InGaZnO4, recoil event initiated on the oxygen sublattice, layered, Ga/Zn-ordered structure, axes b < a < c, bonded to 3 In and 1 Zn, 182-atom cell at 0 K, kicked along [-0.74 1 -0.52], 51° from pointing at a bonded neighbour, on a line that passes 0.7 Å from the Ga atom 3.8 Å ahead, one trajectory after a recoil of 17.2 eV by r2SCAN molecular dynamics -> residual Ga vacancy count 0.00, residual In vacancy count 0.00, residual O vacancy count 1, residual Zn vacancy count 0.00, number of surviving interstitials, off-site atoms and antisites 2, like-atom replacement count 0.00